DFT results

PET-MAD-S 1.6+D3(BJ) (machine-learned potential) predicts that La2S2HF (Pmmn) has a cell volume per atom of 18.6 Å³ per atom.
GGA-PBEsol gives NbRu2Al intermetallic (P4/mmm) a ΔHf of -0.56 eV/atom.
r²SCAN gives CaC4O4 (I4_1/amd) (ε_[100] = -1.6%, uniaxial) an average electron effective mass of 2.01 m₀.
MACE-MPA-0 (machine-learned potential) predicts that SbSnPS6 (R3) has a Hill shear modulus of 17.63 GPa, an E_Hill of 46.28 GPa, a second-order elastic constant C11 of 83.08 GPa, a second-order elastic constant C12 of 45.60 GPa, a second-order elastic constant C13 of 22.89 GPa and a second-order elastic constant C33 of 47.74 GPa.
GGA-PBEsol gives Y3Ni4As4 (yttrium nickel arsenide) (Immm) a cell volume per atom of 16.7 Å³ per atom.
r²SCAN predicts that CdRhTe (cadmium rhodium telluride) (F-43m) (remark: without LO-TO splitting) has a highest-frequency Γ mode without LO–TO splitting of 143 cm⁻¹.
GGA-PBEsol gives Cs4Pd2Te3Se (Cmc2_1) (Cm ordered phase, 50% dissimilar pairs) a cell volume per atom of 35.2 Å³ per atom.
EAM (force field) gives TiMoCo6 intermetallic (P-6m2) (pressure: 16 GPa) a cell volume per atom of 11.4 Å³ per atom.